formula  symmetry  theory  result
BaAu2BiAs  P21/m  r2SCAN+rVV10  minimum gold–arsenic bond distance d_min 2.52 Å; minimum gold–bismuth bond distance d_min 2.97 Å; minimum barium–gold bond distance d_min 3.23 Å
La2Cu7In3  No. 10  DFT (r2SCAN)  E_form -0.3 eV/atom
Pd5AuSn3  No. 193  DFT (r2SCAN)  minimum palladium–tin bond distance d_min 2.63 Å; minimum palladium–gold bond distance d_min 2.79 Å; smallest palladium–palladium separation d_min 2.83 Å
Mg2TiRh2  No. 65  DFT (r2SCAN)  average Mg Bader charge 1.26 e; average Ti Bader charge 1.52 e; average Rh Bader charge -2.02 e
Cs2Pa3NpO12  No. 166  DFT (r2SCAN)  hole effective mass in the ab plane 1.8 m_e; effective hole mass along the crystallographic c axis 3.6 m_e
CePuPBr2  No. 156  hybrid DFT (HSE06)  calculated energy band gap 0.0 eV
Tl2PbSiO4  No. 31  r2SCAN+rVV10  E_hull 44 meV per atom; atomization energy per atom 4.75 eV/atom; theoretical density 7.94 g/cm³; E_form (SOC) -1.677 eV/atom
CaY2O4  No. 62  DFT (r2SCAN)  calculated energy band gap 4.2 eV
MgTcBr6  No. 162  r2SCAN+rVV10  E_hull 25 meV per atom; atomization energy per atom 3.14 eV/atom; theoretical density 4.26 g/cm³
Au5Zn2Ga2  C2/m  DFT (r2SCAN)  ρλ along the worst axis 15.3 ×10⁻¹⁶ Ω m²
CsLiCeBr5  No. 15  r2SCAN+U  occupied Br 4p band center relative to the valence band maximum -2.12 eV
Fe2Ni9Sb  No. 123  DFT (r2SCAN)  ρλ along the worst axis 71.5 ×10⁻¹⁶ Ω m²
P2S5  No. 15  r2SCAN+rVV10  average P Bader charge 1.64 e; average S Bader charge -0.66 e
Mg6HfS8  No. 225  hybrid DFT (HSE06)  calculated energy band gap 3.4 eV
KDyMnSe3  No. 63  r2SCAN+rVV10  potassium 3p occupation number per atom 6.0; occupied K 3p band center relative to the valence band maximum -13.44 eV; dysprosium 5d occupation number per atom 1.9; manganese 3d occupation number per atom 5.4; occupied Mn 3d band center relative to the valence band maximum -2.53 eV; selenium 4p occupation number per atom 4.9
Ta2RhCu  No. 99  DFT (r2SCAN)  tantalum 5d occupation number per atom 3.9; E_F-referenced center of mass of the occupied Ta 5d partial DOS -2.89 eV; rhodium 4d occupation number per atom 8.3; E_F-referenced center of mass of the occupied Rh 4d partial DOS -3.22 eV; copper 3d occupation number per atom 9.6; E_F-referenced center of mass of the occupied Cu 3d partial DOS -3.78 eV